Simulation summary

[r2SCAN] monoclinic Ca₃Mg₅Zn₁₀(100) surface (space group Cc, No. 9): surface energy per unit area = 0.90 J/m2
[r2SCAN] tetragonal ordered Ge₀.₂₅Si₀.₇₅(112) surface (space group I4̄2d, No. 122) (remark: may be polar): surface energy per unit area = 1.56 J/m2
[r2SCAN] rhombohedral Na₃CaCrRe₃B₈P₁₆(112̄0) surface (space group R3m, No. 160), no spin: surface energy per unit area = 1.68 J/m2
[r2SCAN] tetragonal BaLa₂S₄(321) surface (space group I4̄2d, No. 122): surface energy per unit area = 0.65 J/m2
[r2SCAN+rVV10] monoclinic PtV₂Se₆(401̄) surface (space group C2/m, No. 12): surface energy per unit area = 0.30 J/m2
[r2SCAN+rVV10] tetragonal Ge₅AsTe₄(101) surface (space group I4/mmm, No. 139): surface energy per unit area = 0.37 J/m2
[r2SCAN] cubic LiRu₂Si(210) surface (space group Fm3̄m, No. 225): surface energy per unit area = 1.90 J/m2
[r2SCAN] cubic VW₇(211) surface (space group Im3̄m, No. 229): surface energy per unit area = 3.73 J/m2
[r2SCAN] SmAcBe2O5 (space group C2), (31-2) surface: surface energy per unit area = 1.34 J/m2
[PBEsol] orthorhombic Ni₂InP(001) surface (space group Pmmn, No. 59), no spin: surface energy per unit area = 0.98 J/m2
[r2SCAN] Re3C (space group R-3c), (10-14) surface: surface energy per unit area = 2.65 J/m2
[r2SCAN+rVV10] monoclinic Cs₃BiTe₃(010) surface (space group C2/c, No. 15): surface energy per unit area = 0.18 J/m2
[r2SCAN+rVV10] tetragonal TlYTe₄(114) surface (space group P4/nmm, No. 129): surface energy per unit area = 0.40 J/m2
[r2SCAN] cubic NaAg₂(100) surface (space group Fd3̄m, No. 227): surface energy per unit area = 0.69 J/m2
[r2SCAN] monoclinic ordered Mg₀.₅Hg₀.₂₅Zn₀.₂₅Sb(010) surface (space group P2₁, No. 4): surface energy per unit area = 0.40 J/m2
[r2SCAN] tetragonal Ga₂GeS(110) surface (space group I4̄2d, No. 122): surface energy per unit area = 0.65 J/m2